According to GW (G0W0 from HSE06), LiO2Cl in Cmcm (at 3 GPa) has a calculated electronic band gap of 6.56 eV.

At the HSEsol level, TiSiC2 in P-4m2 (-1.5% uniaxial strain along [110]) shows a calculated electronic band gap of 1.51 eV.